Simulation summary

Formula & Space group & Method & Total magnetic moment per atom [μ_B/atom] \\
\hline
Li2TlPuO6 & R3 & r2SCAN meta-GGA & 0.00 \\
La-Mn-Ni compound LaMnNi4 & #187 & r2SCAN meta-GGA & 0.83 \\